Relaxed structures from a DFT study of one H2O molecule in amorphous GeSe

They can include metastable forms, forms that only their symmetry keeps from distorting, and reference structures, such as a clean host or a free molecule. Many lattices were held, and may come from another functional. Learned potentials proposed many of the starting structures, and made any amorphous part.

A cell of the film (52 Ge and 52 Se atoms), relaxed in r2SCAN+rVV10:
104
Lattice="13.6775 -0.109 0.2481 -0.1084 13.5992 -0.0274 0.2457 -0.0335 14.3749" pbc="T T T"
Se 9.304 1.58 0.201
Ge 9.536 11.281 0.163
Ge 8.504 4.616 0.276
Se 4.205 8.432 0.295
Se 2.664 4.7 0.456
Se 0.376 7.789 0.46
Se 6.123 3.528 0.626
Ge 12.822 9.805 0.767
Ge 3.847 12.136 0.802
Se 13.087 1.352 0.986
Se 11.465 4.865 1.033
Se 7.243 10.647 1.258
Se 2.141 10.727 1.725
Ge 3.706 1.989 1.972
Ge 6.839 8.296 2.223
Ge 0.358 5.557 2.402
Ge 5.975 5.081 2.628
Se 4.847 13.419 2.583
Se 10.24 11.847 2.672
Ge 9.653 2.279 2.888
Ge 13.535 2.875 2.87
Se 8.501 4.631 2.878
Ge 3.117 8.677 3.295
Ge 12.178 10.382 3.263
Se 9.102 8.333 3.502
Se 1.746 1.766 3.713
Se 5.068 3.175 4.018
Ge 1.684 11.626 4.009
Se 13.224 12.467 4.027
Se 2.338 5.629 4.121
Se 4.989 10.306 4.143
Se 8.044 1.005 4.232
Se 12.315 6.261 4.272
Ge 8.781 10.698 4.439
Se 11.675 2.385 4.527
Se 1.303 9.346 4.791
Ge 3.984 12.498 4.832
Ge 2.852 3.477 5.309
Ge 8.66 6.577 5.295
Se 6.19 7.221 5.704
Ge 9.847 0.189 5.836
Ge 6.999 2.984 5.77
Ge 11.254 4.53 5.77
Ge 0.641 6.55 5.788
Ge 6.489 9.753 6.102
Se 10.772 10.325 6.181
Se 5.783 1.026 6.8
Se 13.575 4.035 7.003
Ge 9.986 8.153 7.004
Se 8.143 12.354 7.267
Se 1.974 0.888 7.448
Se 9.238 2.064 7.396
Se 2.814 6.909 7.768
Se 4.788 10.256 7.88
Se 6.017 4.601 8.07
Ge 5.367 7.081 8.134
Se 12.202 7.794 8.126
Se 1.382 10.684 8.149
Se 11.992 13.3 8.138
Ge 4.076 1.377 8.471
Ge 10.127 11.431 8.467
Se 9.853 4.95 8.574
Ge 7.506 0.609 8.791
Se 8.47 8.596 8.878
Ge 10.954 1.747 9.174
Ge 1.759 12.806 9.158
Ge 4.261 3.667 9.347
Ge 13.691 4.425 9.369
Ge 2.39 5.311 9.466
Ge 12.646 10.021 9.481
Ge 5.996 11.65 9.487
Ge 11.65 5.966 9.687
Ge 8.294 6.178 10.081
Ge 2.476 9.245 10.093
Ge 4.023 13.071 10.114
Ge 13.267 13.423 10.287
Se 9.726 0.159 10.681
Ge 13.425 2.349 10.749
Ge 10.187 9.182 10.675
Se 5.888 7.904 11.206
Se 13.713 8.614 11.242
Se 7.554 3.363 11.403
Ge 5.135 3.14 11.61
Se 2.726 6.361 11.608
Se 10.361 6.737 11.603
Ge 6.298 10.251 11.622
Se 1.726 2.684 11.884
Se 11.6 3.247 12.041
Se 8.68 10.497 12.03
Se 2.635 10.968 12.001
Se 12.378 12.2 12.102
Ge 4.668 0.745 12.22
Ge 8.497 1.363 12.346
Ge 0.345 10.613 12.611
Ge 1.345 4.874 12.965
Se 6.647 13.428 12.963
Ge 5.888 6.982 13.409
Ge 4.886 4.69 13.5
Ge 12.886 6.242 13.571
Se 3.066 0.297 14.03
Ge 5.618 10.431 14.071
Se 10.959 9.069 14.253
Ge 11.71 2.688 14.353
Se 8.063 7.128 14.436

A cell of the film with one added H2O (52 Ge, 2 H, 1 O and 52 Se atoms), relaxed in r2SCAN+rVV10:
107
Lattice="14.2856 0.0375 0.1469 0.0337 13.5841 0.0156 0.1496 0.0178 14.1704" pbc="T T T"
Ge 10.357 5.679 0.228
Ge 0.138 5.629 0.348
Se 7.592 12.492 0.263
Se 3.524 2.414 0.458
Se 12.776 2.814 0.619
Ge 2.632 10.14 0.663
Se 4.013 12.437 0.695
Ge 7.152 7.139 0.819
Se 2.976 6.287 1.059
Ge 14.161 12.544 1.104
Se 9.462 7.641 1.19
Ge 6.575 4.767 1.367
Se 6.126 9.141 1.629
Se 12.193 10.955 1.564
Ge 4.158 4.361 1.683
Ge 6.003 0.229 1.795
Ge 11.13 4.017 1.89
Se 9.34 2.424 2.054
Ge 0.333 1.726 2.183
Ge 11.073 13.061 2.668
Se 1.186 11.288 2.813
Ge 7.784 3.847 3.319
Se 14.114 7.643 3.291
Se 0.469 3.898 3.407
Ge 13.534 9.97 3.361
Se 2.777 0.98 3.537
Se 6.857 12.401 3.63
Ge 3.853 3.158 3.785
Ge 5.652 8.58 3.868
Ge 12.455 4.371 4.006
Se 13.101 0.467 4.081
Se 5.355 6.253 4.281
Se 10.025 11.562 4.409
Se 3.887 9.937 4.546
Ge 6.083 2.597 4.723
Se 9.079 5.205 4.737
Se 10.671 8.106 4.747
Ge 12.59 6.71 4.948
Ge 11.836 10.19 5.163
Ge 12.145 2.315 5.34
Ge 6.345 0.231 5.435
Se 9.863 1.659 5.402
Se 7.314 9.027 5.523
Ge 2.876 7.213 5.599
Ge 2.604 1.145 5.941
Ge 3.201 3.615 6.094
Ge 6.555 6.648 6.502
Se 0.912 8.8 6.561
Se 4.309 13.144 6.593
Ge 8.873 3.633 6.74
Ge 5.217 9.996 6.75
Ge 10.186 13.065 6.719
Se 5.508 3.592 6.876
Se 1.757 5.235 6.873
Se 0.762 13.588 6.959
Ge 13.237 7.535 7.244
Se 7.751 13.198 7.284
Se 4.429 7.699 7.578
Ge 11.965 9.63 7.581
Ge 12.344 2.659 7.812
Se 10.944 4.569 7.813
Se 9.769 10.35 8.155
Ge 1.517 10.314 8.498
Se 11.404 0.816 9
Ge 1.03 1.117 9.041
Se 14.226 3.265 9.147
Se 3.349 1.786 9.246
H 2.525 5.352 9.316
Se 13.153 6.546 9.392
Se 13.306 10.591 9.385
Ge 5.156 13.443 9.397
H 4.009 5.708 9.495
Se 6.761 10.297 9.613
Ge 9.271 1.964 9.694
Se 9.304 7.117 9.71
O 3.267 5.268 9.944
Se 6.391 4.841 10.147
Se 1.872 8.32 10.196
Ge 8.88 9.389 10.187
Se 3.594 11.671 10.355
Ge 13.742 8.477 10.713
Se 0.249 13.277 10.728
Se 8.631 13.403 10.912
Ge 10.858 12.159 11.153
Ge 8.014 6.041 11.396
Se 10.594 3.252 11.541
Ge 5.201 10.098 11.513
Ge 3.714 2.373 11.678
Se 5.602 0.789 11.852
Ge 2.302 13.113 12.142
Ge 5.293 4.232 12.209
Se 9.816 10.112 12.204
Se 1.34 4.793 12.35
Ge 12.532 1.739 12.472
Ge 2.875 8.53 12.493
Ge 3.484 6.004 12.733
Se 6.705 7.611 12.695
Ge 8.988 4.424 12.946
Se 12.387 6.162 13.004
Ge 5.738 12.162 13.039
Ge 1.665 2.393 13.116
Ge 12.753 8.663 13.12
Ge 8.968 0.846 13.201
Se 1.062 11.193 13.209
Se 11.379 13.295 13.423
Ge 7.043 3.127 13.73
Se 0.762 8.08 13.917

A cell of the film with one added H2O (52 Ge, 2 H, 1 O and 52 Se atoms), relaxed in r2SCAN+rVV10:
107
Lattice="14.2856 0.0375 0.1469 0.0337 13.5841 0.0156 0.1496 0.0178 14.1704" pbc="T T T"
Ge 10.324 5.657 0.147
Se 7.59 12.472 0.233
Ge 14.29 5.639 0.392
Se 3.51 2.459 0.481
Se 12.765 2.786 0.578
Ge 2.593 10.146 0.717
Se 3.987 12.41 0.775
Ge 7.207 7.184 0.863
Ge 14.136 12.537 1.113
Se 2.938 6.314 1.18
Se 9.536 7.622 1.192
Ge 6.592 4.809 1.358
Se 12.152 10.959 1.546
Ge 4.174 4.398 1.721
Se 6.209 9.199 1.667
Ge 6.031 0.23 1.774
Ge 11.103 3.988 1.816
Se 9.318 2.396 2.016
Ge 0.329 1.73 2.178
Ge 11.059 13.066 2.663
Se 1.147 11.254 2.823
Se 14.014 7.615 3.235
Ge 7.798 3.843 3.289
Ge 13.475 9.944 3.336
Se 0.428 3.918 3.375
Se 2.749 0.978 3.549
Se 6.886 12.412 3.606
Ge 3.844 3.147 3.782
Ge 5.676 8.636 3.893
Ge 12.401 4.363 3.958
Se 13.099 0.454 4.065
Se 5.45 6.304 4.27
Se 10.014 11.56 4.403
Se 3.869 9.951 4.534
Ge 6.094 2.589 4.663
Se 9.102 5.163 4.735
Se 10.61 8.108 4.809
Ge 12.524 6.693 4.928
Ge 11.816 10.178 5.169
Ge 12.152 2.311 5.314
Ge 6.359 0.236 5.411
Se 9.872 1.638 5.386
Ge 2.897 7.15 5.594
Se 7.3 9.12 5.578
Ge 2.624 1.14 5.957
Ge 3.196 3.613 6.089
Ge 6.586 6.721 6.511
Se 0.928 8.716 6.506
Se 4.358 13.19 6.614
Ge 10.197 13.036 6.689
Ge 8.914 3.597 6.752
Se 5.544 3.689 6.762
Ge 5.149 10.014 6.774
Se 1.842 5.238 6.97
Se 0.821 13.555 7
Ge 13.231 7.502 7.212
Se 7.763 13.186 7.258
Se 4.424 7.7 7.567
Ge 12.032 9.64 7.593
Ge 12.409 2.611 7.788
Se 10.991 4.517 7.798
Se 9.848 10.394 8.207
H 6.594 2.196 8.424
Ge 1.683 10.117 8.473
Se 11.569 0.724 8.974
Ge 1.072 1.117 9.07
Se 14.29 3.271 9.094
Se 3.385 1.785 9.29
O 6.578 2.092 9.394
Se 13.112 6.532 9.366
Se 13.472 10.566 9.363
Ge 5.206 13.432 9.542
Ge 9.379 1.869 9.559
Se 6.741 10.303 9.606
H 6.431 3.014 9.714
Se 9.256 7.114 9.701
Se 6.002 5.229 10.2
Se 1.925 8.129 10.203
Ge 8.862 9.396 10.181
Se 3.506 11.662 10.429
Ge 13.794 8.433 10.68
Se 0.256 13.313 10.77
Se 8.651 13.378 10.824
Ge 10.863 12.131 11.114
Ge 7.898 6.094 11.367
Se 10.553 3.257 11.481
Ge 5.153 10.076 11.511
Ge 3.702 2.361 11.731
Se 5.566 0.731 11.964
Se 9.804 10.11 12.198
Ge 2.288 13.101 12.214
Ge 5.2 4.302 12.296
Se 1.386 4.817 12.307
Ge 12.494 1.748 12.412
Ge 2.868 8.543 12.505
Se 6.737 7.689 12.763
Ge 8.92 4.43 12.852
Ge 3.466 6.059 12.924
Se 12.362 6.143 12.917
Ge 8.944 0.83 13.112
Ge 1.644 2.417 13.142
Ge 12.771 8.659 13.067
Ge 5.678 12.097 13.105
Se 1.025 11.177 13.239
Se 11.344 13.309 13.383
Ge 7.014 3.149 13.719
Se 0.742 8.054 13.922

A cell of the film with one added H2O (52 Ge, 2 H, 1 O and 52 Se atoms), relaxed in r2SCAN+rVV10:
107
Lattice="14.2856 0.0375 0.1469 0.0337 13.5841 0.0156 0.1496 0.0178 14.1704" pbc="T T T"
Ge 0.105 5.595 0.183
Ge 10.336 5.712 0.158
Se 7.557 12.452 0.21
Se 3.565 2.449 0.49
Ge 2.599 10.064 0.541
Se 12.793 2.845 0.57
Se 3.979 12.413 0.7
Ge 7.161 7.149 0.877
Se 3.022 6.319 0.994
Se 9.481 7.65 1.2
Ge 14.265 12.519 1.151
Ge 6.579 4.776 1.37
Se 12.169 11.067 1.475
Ge 4.171 4.402 1.724
Ge 5.973 0.154 1.792
Ge 11.097 4.012 1.794
Se 6.109 9.089 1.794
Se 9.329 2.402 1.978
Ge 0.327 1.736 2.204
Ge 11.019 13.112 2.639
Se 1.17 11.076 2.803
Se 13.641 7.586 2.99
Ge 7.783 3.792 3.278
Ge 13.381 9.951 3.264
Se 0.33 3.88 3.487
Se 2.735 1.032 3.562
H 1.606 7.161 3.604
Se 6.76 12.262 3.603
Ge 3.846 3.206 3.839
O 2.265 6.511 3.921
Se 13.05 0.449 4.048
Ge 12.278 4.362 3.977
H 1.755 5.677 3.973
Ge 5.713 8.526 4.058
Se 9.972 11.565 4.345
Se 5.5 6.219 4.607
Ge 6.088 2.513 4.66
Se 9.099 5.149 4.675
Se 3.925 9.828 4.761
Ge 12.41 6.693 4.921
Se 10.497 8.109 4.898
Ge 11.747 10.176 5.129
Ge 12.051 2.289 5.287
Ge 6.3 0.138 5.378
Se 9.779 1.624 5.369
Se 7.408 9.09 5.662
Ge 2.596 1.152 5.972
Ge 3.269 7.154 6.016
Ge 3.333 3.576 6.219
Se 0.936 8.615 6.409
Se 4.261 13.09 6.569
Ge 8.844 3.644 6.71
Ge 10.136 13.04 6.678
Ge 6.801 6.782 6.803
Se 5.661 3.412 6.883
Ge 5.35 10.048 6.971
Se 0.745 13.593 6.971
Se 2.081 5.185 7.231
Ge 13.215 7.524 7.172
Se 7.706 13.146 7.242
Ge 12.035 9.668 7.547
Ge 12.291 2.66 7.747
Se 10.917 4.585 7.764
Se 4.875 7.833 8.08
Se 9.878 10.44 8.226
Ge 1.664 10.128 8.288
Se 11.342 0.833 8.941
Ge 0.975 1.164 9.033
Se 14.16 3.302 9.064
Se 3.3 1.825 9.264
Se 13.057 6.583 9.341
Se 13.502 10.611 9.273
Ge 5.099 13.467 9.31
Ge 9.234 1.984 9.677
Se 9.149 7.207 9.675
Se 6.882 10.605 9.686
Se 6.231 4.942 10.121
Se 1.908 8.166 10.084
Ge 8.908 9.488 10.229
Se 3.533 11.681 10.264
Ge 13.788 8.492 10.624
Se 0.206 13.358 10.752
Se 8.687 13.413 10.907
Ge 10.93 12.182 11.169
Ge 7.88 6.111 11.37
Ge 5.182 10.12 11.401
Se 10.554 3.339 11.476
Ge 3.732 2.319 11.711
Se 5.614 0.748 11.83
Ge 2.291 13.101 12.1
Ge 5.266 4.229 12.197
Se 1.413 4.765 12.222
Se 9.891 10.132 12.244
Ge 12.497 1.829 12.41
Ge 2.925 8.502 12.36
Ge 3.536 6.013 12.755
Se 6.647 7.67 12.774
Ge 8.932 4.489 12.875
Se 12.386 6.198 12.936
Ge 12.809 8.713 13.041
Ge 5.671 12.128 13.025
Ge 8.931 0.854 13.199
Ge 1.695 2.401 13.151
Se 1.023 11.191 13.163
Se 11.384 13.393 13.417
Ge 7.033 3.153 13.706
Se 0.808 8.045 13.807

A cell of the film with one added H2O (52 Ge, 2 H, 1 O and 52 Se atoms), relaxed in r2SCAN+rVV10:
107
Lattice="14.2856 0.0375 0.1469 0.0337 13.5841 0.0156 0.1496 0.0178 14.1704" pbc="T T T"
Ge 0.023 5.645 0.214
Ge 10.368 5.675 0.161
Se 7.509 12.487 0.178
Se 3.464 2.486 0.506
Se 12.813 2.754 0.572
Ge 2.583 10.238 0.737
Se 3.964 12.492 0.706
Ge 7.182 7.191 0.831
Se 2.965 6.356 1.148
Se 9.51 7.639 1.159
Ge 13.901 12.486 1.16
Ge 6.567 4.827 1.355
Se 12.25 10.487 1.505
Ge 4.158 4.422 1.728
Se 6.227 9.197 1.705
Ge 6.009 0.237 1.772
Ge 11.204 4.017 1.812
Se 9.292 2.535 1.896
Ge 10.069 11.68 2.123
H 10.348 0.698 2.335
Ge 0.487 1.655 2.312
O 10.971 13.478 2.369
Se 1.147 11.341 2.816
H 11.646 0.051 3.05
Ge 7.784 3.906 3.299
Se 0.563 3.954 3.264
Se 14.29 7.585 3.387
Ge 13.609 9.881 3.428
Se 2.851 1.009 3.583
Se 6.895 12.407 3.61
Ge 3.895 3.213 3.837
Ge 12.554 4.343 3.948
Ge 5.673 8.579 3.917
Se 13.363 0.541 4.26
Se 5.435 6.244 4.314
Se 3.851 9.878 4.54
Se 9.964 11.353 4.588
Ge 6.136 2.628 4.728
Se 9.149 5.217 4.68
Se 10.775 8.04 4.694
Ge 12.672 6.639 4.94
Ge 11.887 10.126 5.198
Se 10.008 1.687 5.31
Ge 6.422 0.262 5.421
Ge 12.299 2.345 5.356
Se 7.286 9.054 5.611
Ge 2.896 7.117 5.662
Ge 2.667 1.166 5.999
Ge 3.274 3.623 6.167
Ge 8.922 3.619 6.632
Ge 6.575 6.669 6.564
Se 0.947 8.715 6.565
Se 4.39 13.164 6.586
Ge 10.28 13.161 6.729
Ge 5.14 9.959 6.791
Se 5.598 3.571 6.905
Se 0.851 13.586 7.047
Se 1.854 5.187 7.053
Ge 13.262 7.461 7.238
Se 7.835 13.294 7.286
Se 4.44 7.657 7.629
Ge 12.015 9.577 7.612
Ge 12.342 2.746 7.813
Se 10.908 4.623 7.805
Se 9.831 10.377 8.161
Ge 1.635 10.192 8.481
Se 11.318 0.899 8.938
Ge 1.033 1.17 9.091
Se 14.186 3.297 9.218
Se 3.344 1.872 9.279
Se 13.17 6.496 9.387
Se 13.42 10.545 9.378
Ge 5.133 13.492 9.415
Se 6.736 10.361 9.567
Ge 9.173 2.008 9.662
Se 9.238 7.149 9.685
Se 6.165 5.051 10.162
Se 1.974 8.205 10.194
Ge 8.845 9.428 10.158
Se 3.517 11.752 10.365
Ge 13.842 8.406 10.671
Se 0.209 13.333 10.763
Se 8.609 13.401 10.834
Ge 10.851 12.124 11.077
Ge 7.917 6.102 11.368
Se 10.527 3.265 11.509
Ge 5.14 10.142 11.457
Ge 3.706 2.424 11.722
Se 5.58 0.844 11.867
Se 9.758 10.148 12.188
Ge 2.232 13.181 12.206
Ge 5.237 4.324 12.255
Se 1.412 4.879 12.283
Ge 12.467 1.746 12.433
Ge 2.855 8.603 12.523
Se 6.702 7.702 12.732
Ge 8.927 4.47 12.898
Ge 3.512 6.115 12.886
Se 12.37 6.133 12.877
Ge 12.761 8.649 12.996
Ge 5.64 12.197 13.005
Ge 8.955 0.825 13.111
Ge 1.64 2.481 13.121
Se 0.998 11.262 13.273
Se 11.344 13.252 13.342
Ge 7.007 3.175 13.724
Se 0.715 8.107 13.911

A cell of the film with one added H2O (52 Ge, 2 H, 1 O and 52 Se atoms), relaxed in r2SCAN+rVV10:
107
Lattice="14.2856 0.0375 0.1469 0.0337 13.5841 0.0156 0.1496 0.0178 14.1704" pbc="T T T"
Ge 10.23 5.65 0.174
Se 7.495 12.569 0.284
Ge 14.295 5.64 0.424
Se 3.374 2.416 0.518
Se 12.715 2.781 0.625
Ge 2.513 10.166 0.695
Se 3.925 12.439 0.74
Ge 7.096 7.132 0.804
Ge 14.081 12.577 1.136
Se 2.844 6.254 1.153
Se 9.42 7.609 1.192
Ge 6.508 4.769 1.361
Se 5.744 8.975 1.504
H 8.243 10.609 1.624
Se 12.12 10.987 1.611
Ge 4.09 4.349 1.722
Ge 11.038 3.992 1.83
Ge 5.908 0.25 1.865
Se 9.262 2.392 2.084
Ge 0.32 1.776 2.247
O 8.564 9.964 2.275
Ge 11.076 13.143 2.716
Se 1.122 11.32 2.843
H 9.134 10.461 2.889
Ge 7.72 3.853 3.321
Se 14.024 7.668 3.294
Se 0.377 3.974 3.428
Ge 13.473 9.998 3.39
Se 2.701 1.023 3.608
Se 6.792 12.418 3.68
Ge 3.802 3.193 3.848
Ge 5.54 8.578 3.813
Ge 12.34 4.41 3.969
Se 13.077 0.522 4.136
Se 5.302 6.255 4.325
Se 3.809 9.955 4.539
Se 10.084 11.705 4.541
Ge 6.038 2.612 4.749
Se 9.028 5.227 4.719
Se 10.599 8.187 4.779
Ge 12.488 6.741 4.944
Ge 11.833 10.229 5.239
Ge 12.071 2.377 5.355
Se 7.273 9.046 5.385
Ge 6.287 0.255 5.48
Se 9.799 1.688 5.462
Ge 2.869 7.194 5.683
Ge 2.552 1.195 6.012
Ge 3.197 3.659 6.174
Ge 6.538 6.745 6.502
Se 0.853 8.75 6.578
Se 4.245 13.165 6.622
Ge 8.81 3.693 6.746
Ge 5.22 10.063 6.677
Se 5.514 3.589 6.91
Ge 10.14 13.147 6.862
Se 0.689 0.021 6.999
Se 1.853 5.28 7.082
Ge 13.164 7.511 7.261
Se 7.68 13.24 7.347
Se 4.433 7.819 7.608
Ge 11.942 9.634 7.65
Ge 12.286 2.724 7.828
Se 10.874 4.624 7.835
Se 9.746 10.394 8.208
Ge 1.545 10.189 8.521
Se 11.353 0.893 9.051
Ge 0.963 1.164 9.078
Se 14.179 3.321 9.147
Se 3.288 1.826 9.291
Se 13.052 6.542 9.419
Se 13.337 10.571 9.432
Ge 5.064 13.436 9.44
Se 6.685 10.366 9.641
Ge 9.174 1.98 9.705
Se 9.157 7.133 9.664
Se 6.077 4.978 10.149
Se 1.853 8.189 10.232
Ge 8.788 9.408 10.2
Se 3.477 11.688 10.425
Ge 13.716 8.44 10.738
Se 0.172 13.328 10.767
Se 8.57 13.414 10.933
Ge 10.795 12.143 11.157
Ge 7.854 6.032 11.324
Se 10.498 3.245 11.536
Ge 5.126 10.116 11.54
Ge 3.629 2.369 11.733
Se 5.523 0.799 11.88
Se 9.74 10.109 12.22
Ge 2.201 13.129 12.214
Ge 5.171 4.267 12.256
Se 1.323 4.836 12.286
Ge 12.466 1.741 12.463
Ge 2.805 8.546 12.536
Se 6.66 7.625 12.686
Ge 8.86 4.427 12.877
Ge 3.431 6.05 12.89
Se 12.288 6.139 12.967
Ge 1.559 2.436 13.116
Ge 12.684 8.644 13.121
Ge 5.641 12.178 13.078
Ge 8.933 0.89 13.202
Se 0.934 11.207 13.234
Se 11.325 13.293 13.423
Ge 6.952 3.123 13.724
Se 0.682 8.067 13.95

A cell of the film with one added H2O (52 Ge, 2 H, 1 O and 52 Se atoms), relaxed in r2SCAN+rVV10:
107
Lattice="14.2856 0.0375 0.1469 0.0337 13.5841 0.0156 0.1496 0.0178 14.1704" pbc="T T T"
Ge 0.062 5.589 0.216
Ge 10.387 5.648 0.19
Se 7.604 12.53 0.198
Se 3.407 2.463 0.523
Se 12.82 2.757 0.591
Ge 2.617 10.159 0.596
Se 3.99 12.389 0.636
Ge 7.165 7.126 0.833
Ge 14.147 12.548 1.046
Se 3 6.316 1.13
Se 9.488 7.602 1.161
Ge 6.114 0.612 1.413
Ge 6.6 4.778 1.403
Se 12.201 10.958 1.558
Se 6.198 9.127 1.67
Ge 4.179 4.383 1.751
Ge 11.203 4.012 1.855
Se 9.402 2.459 2.071
Ge 0.431 1.73 2.197
Se 1.203 11.316 2.744
Ge 11.113 13.074 2.694
H 4.774 11.529 3.044
Se 0.541 3.946 3.334
Ge 7.87 3.921 3.34
Se 14.141 7.644 3.272
Ge 13.566 9.976 3.335
H 6.283 11.682 3.387
Se 7.563 13.42 3.391
Se 2.882 1.023 3.551
O 5.478 11.165 3.609
Ge 3.893 3.234 3.885
Ge 5.518 8.63 3.89
Ge 12.528 4.373 3.967
Se 13.197 0.473 4.103
Se 5.473 6.257 4.236
Se 10.062 11.56 4.404
Se 3.413 9.414 4.601
Se 9.233 5.243 4.72
Se 10.69 8.138 4.683
Ge 6.155 2.834 4.858
Ge 12.586 6.708 4.902
Ge 11.878 10.191 5.144
Se 10 1.677 5.39
Ge 12.273 2.338 5.35
Ge 6.574 0.523 5.46
Ge 2.76 6.857 5.616
Se 6.98 9.218 5.675
Ge 2.798 1.09 5.957
Ge 3.208 3.568 6.222
Se 4.582 13.116 6.442
Ge 6.506 6.647 6.519
Se 0.925 8.582 6.553
Ge 8.95 3.66 6.677
Ge 10.314 13.094 6.728
Ge 4.708 9.745 6.829
Se 5.516 3.764 6.994
Se 0.93 13.588 6.981
Se 1.658 4.935 7.152
Ge 13.186 7.444 7.237
Se 7.881 13.268 7.287
Se 4.304 7.356 7.596
Ge 12.021 9.605 7.559
Ge 12.398 2.665 7.844
Se 10.982 4.559 7.838
Se 9.826 10.338 8.15
Ge 1.669 10.085 8.435
Se 11.38 0.807 8.966
Ge 1.081 1.121 9.073
Se 3.401 1.795 9.279
Se 13.454 10.534 9.325
Se 14.13 3.183 9.398
Se 13.079 6.515 9.41
Ge 5.174 13.39 9.401
Se 6.705 10.201 9.497
Ge 9.234 1.926 9.619
Se 9.249 7.045 9.699
Ge 8.838 9.333 10.122
Se 6.24 4.866 10.216
Se 1.932 8.127 10.183
Se 3.562 11.649 10.358
Ge 13.8 8.426 10.674
Se 0.271 13.244 10.708
Se 8.655 13.329 10.808
Ge 10.87 12.045 11.072
Ge 7.952 5.998 11.403
Ge 5.191 10.042 11.449
Se 10.575 3.187 11.505
Ge 3.732 2.298 11.74
Se 5.631 0.731 11.859
Se 9.73 10.073 12.156
Ge 2.291 13.065 12.164
Ge 5.278 4.176 12.306
Se 1.434 4.822 12.259
Ge 12.567 1.684 12.419
Ge 2.895 8.51 12.479
Se 6.71 7.605 12.716
Ge 9.002 4.371 12.925
Ge 3.565 6.023 12.877
Se 12.383 6.144 12.913
Ge 5.747 12.079 13.019
Ge 9.053 0.801 13.062
Ge 1.623 2.437 13.078
Ge 12.792 8.655 13.057
Se 1.009 11.151 13.157
Se 11.395 13.223 13.34
Ge 7.082 3.097 13.813
Se 0.758 8.042 13.898
